Simulation summary

Ni2YKTe4 (space group P4mm) / r2SCAN+rVV10 / magnetic moment 0.0 μB/atom
Ag3K3As2 (space group R-3m) / r2SCAN+rVV10 / change of the mean refractive index with pressure 45.47 10⁻³ per GPa / largest stress-optic coefficient 60.2 per TPa / largest acousto-optic figure of merit for longitudinal sound 153.99 10⁻¹⁵ s³/kg / largest Brillouin figure n⁷p²/ρv 1510.1 10⁻⁹ m² s/kg